DFT results

Calculations on the reactant complex of the gas-phase reaction Al(CH3CH(CH3)O)(CH3)2 + Si(OH)(CH3)(OSiH3)2 → Al(OSi(CH3)(OSiH3)2)(CH3CH(CH3)O)(CH3) + CH4 (singlet; second reactant: a molecular model of a silanol beside a methyl; surface modeled: a low-k organosilicate) with ωB97X-D3(BJ) yield an entropy change from the isolated reactants at 298 K and 1 bar of -251.6 J/(mol K) and a total Hirshfeld charge of the reactant 1 fragment of -0.19 e.
With binary-encounter-Bethe (BEB) theory on Hartree-Fock orbitals with an ωB97M-V threshold, we obtain for gaseous Si(O)MeCl (name: chloro(methyl)oxosilicon) (remark: not checked against measurements) a Maxwell-averaged electron ionisation rate coefficient ⟨σv⟩ at Te = 2 eV of 1.2e-16 m³/s, a Maxwell-averaged electron ionisation rate coefficient ⟨σv⟩ at Te = 3 eV of 1.2e-15 m³/s, a Maxwell-averaged electron ionisation rate coefficient ⟨σv⟩ at Te = 5 eV of 9.9e-15 m³/s and a Maxwell-averaged electron ionisation rate coefficient ⟨σv⟩ at Te = 10 eV of 6e-14 m³/s.
With r²SCAN on HSE06 geometries, we obtain for a complex of a fluorine-for-nitrogen substitution and a missing gallium atom (FN–VGa) in gallium nitride (charge +1, spin 1, about Cs symmetry, nucleus: N with 3 Ga at 1.92 to 1.93 Å, with the most spin, mean of 2 alike) (remark: the ground state is unsure; in a test radical the isotropic part was over 25% off the all-electron value) an isotropic hyperfine parameter A_iso of ¹⁴N of 29.0 MHz and a nitrogen-14 anisotropic hyperfine parameter (A∥ − a)/2 of 17.8 MHz.
With HSE06 ΔSCF on r²SCAN geometries, we obtain for a phosphorus-on-gallium antisite (PGa) in gallium phosphide (charge 0, atom: P with 3 Ga at 2.32 Å, 2.2 Å from the defect) (remark: such values missed their lab check, which had only other elements) a P 2p XPS chemical shift relative to the defect-free host of -0.86 eV.
With r²SCAN+rVV10, we obtain for the etch step H(g) → H (on the site's own Si), with the surface's Si-Si (the named bond) parted, which frees SiH2(OH)2 (the first reaction of H• near the Si-Si back bond of (*Si)SiH(OH)2) on Si(111) with one H on each top Si atom (in-plane supercell area: 1.15 nm2) (remark: this method missed its lab check on barriers; another bond may react more easily; semilocal DFT tends to lower or remove radicals' barriers) an intrinsic barrier from the adsorbed state of 0.08 eV, an ETS relative to the separated reactants of 0.01 eV and a largest cumulative energy rise between any state and a later one on the reaction pathway of 0.08 eV.
Calculations on SiH3SiH2 adsorbed on Si-terminated TaSi2(10-12) precovered with 6.5 I per nm² (1.53 nm² cell) with rev-vdW-DF2 (remark: this method missed its lab check on clean surfaces; the surface itself rearranges; an adsorbed state may be short-lived; the search may have missed a lower arrangement of the layer) yield a reaction energy of formation from gaseous SiH4 and gaseous H2 of 0.62 eV and a coverage-induced change in adsorption energy from the clean surface (positive if weaker) of 2.02 eV.
Calculations on gaseous SiMeCl2 (name: dichloro(methyl)silicon) with ωB97M-V//ωB97X-D3(BJ) yield a weight of Si-centered 3p orbitals in the vertical-ionization hole orbital of 42 %, a weight of Cl-centered 3p orbitals in the vertical-ionization hole orbital of 23 %, a weight of Si-centered 3s orbitals in the vertical-ionization hole orbital of 19 %, a weight of C-centered 2p orbitals in the vertical-ionization hole orbital of 6 %, a weight of the vertical-ionisation hole orbital outside the span of the occupied free-atom shells of 5 % and a root-mean-square radius of the orbital emptied on vertical ionisation of 1.8 Å.
Calculations on an In atom (with a share of the trapped electrons; neighbours O at 2.12, 2.16, 2.19 and 2.48 Å; nearest metal Zn at 2.58 Å; 1.81 Å from the defect) at an O vacancy (charge 0; the missing O was bonded to 3 In and 1 Zn; nearest metals In at 1.8 Å, Zn at 1.8 Å, In at 2.2 Å, In at 2.9 Å and Zn at 3.7 Å) in amorphous mixed oxide of indium, gallium and zinc in the atomic proportions 1:1:2 with r²SCAN ΔSCF (remark: not checked against measurements; a learned potential made the glass) yield an In 3d XPS binding energy shift vs. the mean over In atoms in the defect-free film of -0.14 eV.
With ωB97M-V//ωB97X-D3(BJ), we obtain for gaseous Mo(EtCp)(NO) (name: (ethylcyclopentadienyl)(nitrosyl)molybdenum) a Mo 5s weight in the excess-electron MO of the relaxed anion of 36 %, a Mo 4d weight in the excess-electron MO of the relaxed anion of 29 %, a C 2p weight in the excess-electron MO of the relaxed anion of 10 %, an O 2p weight in the excess-electron MO of the relaxed anion of 10 %, a N 2p weight in the excess-electron MO of the relaxed anion of 8 % and a fraction of the relaxed anion's excess-electron orbital outside the occupied free-atom shells of 6 %.
Calculations on an isolated C⁰–Mo⁰ atom pair (head-on impact, CM-frame energies, lowest electronic state obtained) with scalar-relativistic PBE0 (remark: not checked against measurements) yield a classical turning point at 1 eV of 1.287 Å, a classical turning point at 3 eV of 1.246 Å, a classical turning point at 10 eV of 1.148 Å, a classical turning point at 30 eV of 1.004 Å, a classical turning point at 100 eV of 0.807 Å and a classical turning point at 300 eV of 0.605 Å.
Calculations on vacancy-mediated nickel diffusion in Ta4N3 (space group I4/mmm, no. 139) (atomically ordered alloy, impurity substituting for tantalum and paired with a vacant tantalum site) with DFT-r2SCAN yield a QTAIM charge of Ni in the ground-state configuration of -0.31 e, a μ(Ni) in the lowest-energy state of 0.0 Bohr magnetons, a defect-induced volume change upon relaxation, lowest-energy state of -4.1 Å3, a d_min(Ni-N) in the lowest-energy configuration of 2.41 Å and a d_min(Ni-Ta) in the lowest-energy configuration of 2.56 Å.
With rev-vdW-DF2, we obtain for Ru_Co in CoSi(100) (Co/Si-terminated, site depth 0.9 Å) (remark: this method missed its lab check on pure metals; the clean slab may be magnetic) a Ru_Co defect formation energy (μ_Ru from solid Ru, μ_Co from ferromagnetic bulk Co) of -0.01 eV.
Calculations on cyclo[CH(O)CH2CHCHCHCHCH2CH]* + O* → cyclo[C(O)CH2CHCHCHCHCH2CH]* + OH* on Cu(111) with harmonic transition-state theory on rev-vdW-DF2 (remark: this method missed its lab check on barriers) yield a log₁₀(k1/s⁻¹), forward step, per site with θ = 1 for each adsorbed reactant, T = 200 °C of 2.3, a log₁₀(k1/s⁻¹), forward step, per site with θ = 1 for each adsorbed reactant, T = 300 °C of 4.4, a log₁₀(k1/s⁻¹), forward step, per site with θ = 1 for each adsorbed reactant, T = 400 °C of 5.9 and a log10 of the backward rate constant in site⁻¹ s⁻¹ at 300 °C and unit coverages of -4.8.
With HSE06-D3(BJ)//r²SCAN+rVV10, we obtain for the reaction Ga(CH3)3(g) → Ga(CH3)2* + CH3* (dissociative adsorption; Ga(CH3)2 goes to the N atom and CH3 to the In atom) at two bonded surface atoms (bare In and bare N) on clean InN(10-10) (1.61 nm² cell) (remark: r2SCAN+rVV10 missed its lab check on barriers) a forward reaction barrier from the adsorbed state of 0.06 eV, a TS energy vs. separated reactants of -1.97 eV and a reverse activation energy of 0.77 eV.
With r²SCAN on HSE06 geometries, we obtain for Si on N's site next to a vacancy of N in β-Si3N4 (space group P63/m) (charge +1, spin 1/2, on the N site with 3 Si at a mean 1.73 Å and the N site with 3 Si at a mean 1.74 Å, about C1 symmetry, nucleus: N with 3 Si at 1.74 to 1.79 Å, 4.32 Å from the atom with the most spin) (remark: in a test radical the isotropic part was over 25% off the all-electron value) an isotropic hyperfine parameter A_iso of ¹⁴N of 22.3 MHz and a nitrogen-14 anisotropic hyperfine parameter (A∥ − a)/2 of 2.16 MHz.
With r²SCAN-D4/SMD//B3LYP-D4, we obtain for the solution-phase process CH3C(O)OOH + [SiH2(BH3)(SiH2OH)]⁻ → CH3COOH + [SiH2(BH3)(OSiH2OH)]⁻ (solvent: water) (1 M in pure H2O, no dissociation, no explicit solvent waters) (remark: checked against only a few measurements) a ΔrG(25 °C) of -515.4 kJ/mol.
Calculations on a zinc-for-yttrium substitution (ZnY) in YAG (YAG) (space group Ia-3d, no. 230) with DD-RSH-CAM (remark: a lower state may be missing; a further charge may be stable; this method missed its lab check) yield a max. stable charge state q of 3 e and a lowest charge state that is stable of -1 e.
With RPBE//rev-vdW-DF2, we obtain for the dissociation of C2H2* into CHC* and H* on N-terminated ε-TaN(10-11) (remark: not checked against measurements) a surface reaction energy ΔE, each adsorbate in its own cell of 0.17 eV.
With ωB97M-V//ωB97X-D3(BJ), we obtain for the gas-phase ion-pair formation e⁻ + Mo(NtBu)Br2 → Mo(NtBu)Br⁺ + Br⁻ + e⁻ (remark: not checked against measurements) a thermochemical threshold at 0 K of 7.60 eV.
Calculations on the recoil ejection of O from the surface of O-modified TiN(100) (2.8 O nm⁻² added to the bare surface) (outward normal impulse on an outermost oxygen atom bound to 1 surface titanium atom, 0.71 nm² simulation cell at 0 K) with DFT-r2SCAN (remark: not checked against measurements) yield an E_removal (neutral O to infinite separation, unrelaxed) of 7.13 eV.
With r²SCAN+SOC + Boltzmann transport with a constant mean free path, we obtain for Sn4RhLi (space group I4/mcm, no. 140) (after r2SCAN structural relaxation) (remark: not checked against measurements) a Δρ⊥/ρ0 (orbital, averaged over three axes, Bλ = 100 T·nm) of 4.9 %, a Δρ⊥/ρ0 (orbital, averaged over three axes, Bλ = 1000 T·nm) of 140 %, a longitudinal orbital magnetoresistance Δρ/ρ at Bℓ = 100 T nm, averaged over three axes of 2.3 % and a longitudinal orbital magnetoresistance Δρ/ρ at Bℓ = 1000 T nm, averaged over three axes of 30 %.
Calculations on the gas-phase reaction PdI → Pd + I with a collision-limit estimate on PBE0-D3(BJ) (remark: not checked against measurements) yield a common logarithm of an upper bound on the high-pressure-limit rate constant in s⁻¹ at 200 °C of -8.6, a common logarithm of an upper bound on the high-pressure-limit rate constant in s⁻¹ at 300 °C of -4.7 and a common logarithm of an upper bound on the high-pressure-limit rate constant in s⁻¹ at 400 °C of -2.0.
Calculations on the gas-phase reaction RhI3 + H2 → RhHI2 + HI with ωB97M(2)//PBE0-D3(BJ) (remark: not checked against measurements; a ground state's spin is unsure) yield a ΔH_rxn at 298 K of 63.5 kJ/mol.
With RPBE//rev-vdW-DF2, we obtain for H transfer from adsorbed CpH to the Al-terminated RuAl(100) surface to leave adsorbed Cp an ETS − EIS, with the adsorbed reactant as initial state of 0.78 eV and an energy of the activated complex relative to the reactant in the gas phase of 0.17 eV.
With DFT-PBEsol, we obtain for (In, P) co-doped rutile TiO2 with 1 In and 1 P on Ti sites in 8 formula units (stress-free Cm structure, most stable atomic arrangement found) (remark: not checked against measurements) a lowest zone-centre optical mode frequency (24-atom cell, LO–TO splitting neglected) of 42 cm-1 and a highest Γ-point optical phonon frequency (24-atom cell, without LO-TO splitting) of 900 cm-1.
Calculations on wz-Al0.75Sc0.25N:Ca,Hf with 2.08% Ca and 2.08% Hf as percentages of all cation sites (cell relaxed to zero stress, single Al34Sc12HfCaN48 SQS, all units switched together via the layered hexagonal phase) with DFT-PBEsol (remark: the same calculation in r2SCAN+rVV10 missed its lab check; real films switch at far lower fields) yield a forward-switching intrinsic Ec, from the steepest gradient of the energy–polarization path of 12.9 MV/cm and an intrinsic coercive field for backward switching, from the steepest slope of the energy path of 12.0 MV/cm.
Calculations on the etch step (*Si)SiF3 + HF(g) → *SiH + SiF4(g) (HF breaking the last Si-Si back bond; once the site has reacted with 2 HF) on 2×1-reconstructed Si0.5Ge0.5(100) surface, one H per dimer atom (site where one silicon atom initially binds three fluorine atoms at 1.58, 1.59 and 1.59 Å and a second silicon at 2.33 Å, in-plane cell area 1.22 nm²) with ωB97M-V//r²SCAN+rVV10 (remark: r2SCAN+rVV10 missed its lab check on barriers; one random arrangement of the alloy) yield an intrinsic barrier from the adsorbed state of 1.73 eV, an ETS relative to the separated reactants of 1.45 eV and a reverse barrier from the adsorbed products of 3.25 eV.
Calculations on polar orthorhombic (Pca21) HfO2 with Lu on 12.5% of the cation sites and Nb on 12.5% of the cation sites (zero external stress, single Hf24Lu4Nb4O64 SQS cell, concerted ferroelectric switching by O migration across the cation layers via Pbcm) with DFT-PBEsol (remark: the same calculation in r2SCAN+rVV10 missed its lab check; real films switch at far lower fields) yield a forward-switching intrinsic Ec, from the steepest gradient of the energy–polarization path of 17.5 MV/cm and an intrinsic coercive field for backward switching, from the steepest slope of the energy path of 18.0 MV/cm.
With transition-state theory on r²SCAN+rVV10 (no better than guessing on published processes), we obtain for the initial uptake of bis(diethylamino)silane after the inhibitor (dimethylamino)trimethylsilane (100 Pa; a layer with a one-molecule gap in each cell wherever it stays, which leaves SiOCH with none) on clean Cu(111) vs. methylated amorphous SiO2 as a proxy for SiOCH, with Si-CH3 and OH densities of 2.8 and 1.4 nm⁻² (P_prec = 10 Pa) (remark: this method missed its lab check on sticking probabilities; first steps on ideal surfaces, not a film's selectivity; one patch of a glass that a learned potential made; the slab may have a lower form; this approach missed its lab check on selectivity; uptake on Cu(111) may be too high; uptake on SiOCH may be too high) a log10 of the uptake rate ratio of Cu(111) to SiOCH at 150 °C of 2.1, a log10 of the uptake rate ratio of Cu(111) to SiOCH at 250 °C of 3.2 and a log10 of the uptake rate ratio of Cu(111) to SiOCH at 350 °C of 3.9.
Calculations on gaseous PMe2Ph (name: dimethyl(phenyl)phosphine) with ωB97X-D3(BJ) yield a Hirshfeld charge of the phosphorus atom of 0.11 e, a Hirshfeld charge per methyl ligand of -0.02 e and a Hirshfeld charge on the phenyl ligand of -0.07 e.
Calculations on the gas-phase dissociation SiEt2Cl2 → SiEt2Cl + Cl with PBE0-D3(BJ)//ωB97X-D3(BJ) (remark: not checked against measurements) yield a 0 K bond dissociation energy of 4.85 eV.
With transition-state theory on optB88-vdW//r²SCAN+rVV10, we obtain for tricarbonyl(1,3-cyclohexadiene)ruthenium adsorbed on a full inhibitor layer of 3-hexyne (bound by hexyne → C6H9* + ½ H2; 3.2 per nm²) on Ru(0001) (clean surface) (1.57 nm² periodic slab model) (remark: not checked against measurements; with estimated vibrations) a lg(k_des/s⁻¹), molecular desorption, T = 150 °C of 12.2.